First-principles data

α-cristobalite SiO2(101) with 4.9 Q³ silanols/nm², As atom (in a molecule with no bond to the surface; bonded to 3 C) of intact adsorbed AsEt3, coverage 0.61 per nm² / r2SCAN ΔSCF on r2SCAN+rVV10 geometries (remark: not checked against measurements) / core-level As 3d5/2 binding-energy shift (relative to As bonded to 3 C in gaseous AsEt3): 0.05 eV / initial-state part of the As 3d5/2 shift (relative to As bonded to 3 C in gaseous AsEt3): 0.72 eV / final-state (screening) part of the As 3d5/2 shift (relative to As bonded to 3 C in gaseous AsEt3): -0.67 eV
clean AlN(10-10) surface, As atom (bonded to 3 H, and to Al of the surface) of intact adsorbed AsH3, coverage 1.08 per nm² / HSE06 ΔSCF on r2SCAN+rVV10 geometries (remark: not checked against measurements; at best metastable, as a reacted form is lower) / core-level As 3d5/2 binding-energy shift (relative to As bonded to 3 H in gaseous AsH3): -0.42 eV
clean β-Si3N4(0001) surface, As atom (in AsH; bonded to H, and to N and Si of the surface) of reacted AsH3 (split into AsH (on N and Si), H (on Si) and H (on N)), coverage 0.67 per nm² / PBEsol ΔSCF on r2SCAN+rVV10 geometries (remark: not checked against measurements; the surface is metastable, as it has a lower form; other products may be lower) / core-level As 3d5/2 binding-energy shift (relative to As bonded to 3 H in gaseous AsH3): -1.19 eV